Computed values

| compound | symmetry | case | functional | remark | result |
|---|---|---|---|---|---|
| 3R-MoS2 | R3m | gap: HSE06, wavelength: 365, period: 100, width: 30, height: 150 | an index that was given by hand | with an index that was given by hand | transmission of the wire grid at 365 nm 58 %; index of refraction of the film at 365 nm 4.03; thin-film extinction coefficient (k) at λ = 365 nm 2.50 |
| WTiSi4 | F222 | gap: HSE06, wavelength: 365, period: 100, width: 30, height: 150 | an index that was given by hand | with an index that was given by hand | transmission of the wire grid at 365 nm 58 %; index of refraction of the film at 365 nm 4.04; thin-film extinction coefficient (k) at λ = 365 nm 2.46 |
| W12Si23Bi4As | P4/nmm | gap: HSE06, wavelength: 365, period: 100, width: 30, height: 200 | Meep, on r²SCAN | - | transmission of the wire grid at 365 nm 50 % |
| Ni5Co5TiZr4Sc5As10 | R3m | - | Meep, on r²SCAN with the gap of HSE06 | - | transmission of the wire grid at 365 nm 58 % |
| ScHf2Ir2PtSnBiTe | Imm2 | - | Meep, on r²SCAN with the gap of HSE06 | - | transmission of the wire grid at 365 nm 58 % |
| W2TaGeSi5 | P4/nmm | - | Meep, on r²SCAN | - | transmission of the wire grid at 365 nm 57 % |
| half-Heusler CoHfSb | - | gap: HSE06, wavelength: 365, period: 100, width: 30, height: 150 | an index that was given by hand | with an index that was given by hand | transmission of the wire grid at 365 nm 58 %; index of refraction of the film at 365 nm 4.02; thin-film extinction coefficient (k) at λ = 365 nm 2.49 |
| Ni4TiHf3Ge4 | P-43m | - | Meep, on r²SCAN with the gap of HSE06 | - | transmission of the wire grid at 365 nm 58 % |